r2SCAN meta-GGA predicts that an As dangling bond (backed by two Ga and one In) with added OH near the interface of Al2O3 on In0.5Ga0.5As(110) (1.0 Å inside In0.5Ga0.5As from its lower (110) interface with Al2O3 (interface 2)) (remark: one site in one model; the site was built around H, so may be tight; a lower structure may be missing; the passivant also bonds to other atoms; not checked against measurements) has an E_bind (>0 = bound) relative to free OH•, charge -1 before and after of 1.20 eV, an OH removal energy to a free OH radical with EF at the In0.5Ga0.5As valence-band maximum of 2.24 eV, an Eb (>0 bound, free OH radical reference) at midgap EF of In0.5Ga0.5As of 2.15 eV and a binding energy (positive if bound) relative to a free OH radical, Fermi level at the CBM of In0.5Ga0.5As of 2.05 eV.

r2SCAN meta-GGA predicts that a regular Si-Si bond with added OH near the interface of Si4O5N2 on Si(001) (1.0 Å from interface 1 on the Si side) (remark: one site in one model; a lower structure may be missing; its rebonding leaves an atom further out short of a bond; the defect moves or rebonds away from this site; not checked against measurements) has an E_bind (>0 = bound) relative to free OH•, charge 0 before and after of 2.99 eV.

r2SCAN meta-GGA predicts that a Ga dangling bond (backed by two As and one O) with added OH near the interface of Al2O3 on Ga-terminated GaAs(001) (0.7 Å from interface 1 into the GaAs, whose upper (001) face is cation-terminated and abuts Al2O3) (remark: one site in one model; the site was built around H, so may be tight; a lower structure may be missing; the passivant also bonds to other atoms; its depth differs with its charge; not checked against measurements) has an E_bind (>0 = bound) relative to free OH•, charge 0 before and after of 4.86 eV, an OH removal energy to a free OH radical with EF at the GaAs valence-band maximum of 4.09 eV, an Eb (>0 bound, free OH radical reference) at midgap EF of GaAs of 4.51 eV and a binding energy (positive if bound) relative to a free OH radical, Fermi level at the CBM of GaAs of 4.86 eV.